{"formula": "VMnFe4", "sg": "P-6m2", "case": "+3% biaxial strain in the (0001) plane", "xc": "rev-vdW-DF2", "remark": "doubtful", "net magnetization [μB/atom]": 1.2}